Computed values

* MnVCo₆Ga₄ (space group C2/m): SevenNet-0 (machine-learned potential) (remark: without LO-TO splitting) highest Γ-point phonon frequency 270 cm⁻¹
* Mg₂Hf₂Zr (space group I4/mmm): DFT (PBEsol) heat of formation 0.03 eV atom⁻¹
* Ir₂SbAsTe₂ (space group Pm): DFT (LDA) N(E) within ~0.4 eV of EF 0.094 states/eV per atom
* Pb3Hf2SnO9 (space group P3m1), on the lattice of Pb3Hf2TiO9: DFT (LDA) calculated band gap 2.96 eV
* Cd₅SeTe₄ (space group R3m), -3% (0001) biaxial strain, out-of-plane dimension fixed: Stillinger-Weber (force field) strain-induced change in total energy 20.37 meV per atom, mean biaxial stress (tension positive) -3.479 GPa
* MgZrIrIn (space group F4̄3m), ε_[110] = -3%, uniaxial: MS2 strain-induced change in total energy 7.066 meV per atom, uniaxial stress (+ tensile, − compressive) -4.104 GPa
* CaAuAg (space group Imm2): PET-OMAD-S (machine-learned potential) frequency of the lowest Γ-point optical mode (negative values denote imaginary frequencies) 47.58 cm⁻¹
* Mn3ZnC (space group Pm-3m), -1.2% biaxial strain in the (110) plane: DFT (r2SCAN) net magnetic moment μ 1.94 Bohr magnetons per atom; vs observed: unstrained Mn3ZnC (perovskite, Pm-3m): saturation moment per atom = 0.6 μB
* LiMn₂IO₆ (space group R3): DFT (r2SCAN) (remark: doubtful) effective mass of electrons 2.10 mₑ
* Sn₂C₃ (space group I4̄m2): TM cell volume per atom 13.8 Å^3/atom
* SrAg₅ (space group F4̄3m), in the unit cell of CaAg₅: PET-OMat-S (machine-learned potential) (remark: without LO-TO splitting) highest Γ-point phonon frequency 226 cm⁻¹
* Mg3Zn3S4Se2 (space group P3m1): DFT (r2SCAN) (remark: without LO-TO splitting) highest Γ-point phonon frequency 404 cm⁻¹